{"compound": "amorphous Si93Zr7 oxide", "method": "r²SCAN+rVV10", "remark": "a learned potential made the glass", "Cahill-Pohl minimum thermal conductivity at room temperature [W/(m K)]": 1.0, "Cahill-Pohl minimum thermal conductivity at high temperature [W/(m K)]": 1.1, "compressional wave velocity [km s⁻¹]": 5.61, "shear wave velocity [km s⁻¹]": 3.35}
{"compound": "a-Ga0.09Se0.82S0.09", "method": "r²SCAN with HSE06's shift", "remark": "a learned potential made the glass", "refractive index (1550 nm)": 2.682}
{"compound": "a-Ta0.67Ge0.24Ba0.09O2.245", "method": "r²SCAN+rVV10", "remark": "a learned potential made the glass", "harmonic lattice specific heat CV at 100 K [J/(g K)]": 0.143, "harmonic lattice specific heat CV at 150 K [J/(g K)]": 0.205, "harmonic lattice specific heat CV at 200 K [J/(g K)]": 0.253, "harmonic lattice specific heat CV at 250 K [J/(g K)]": 0.290, "harmonic lattice specific heat CV at room temperature [J/(g K)]": 0.318, "harmonic lattice specific heat CV at 400 K [J/(g K)]": 0.356}
{"compound": "a-Si0.72Li0.28O1.58", "method": "r²SCAN+rVV10", "remark": "a learned potential made the glass", "mass per unit volume [g cm⁻³]": 2.26}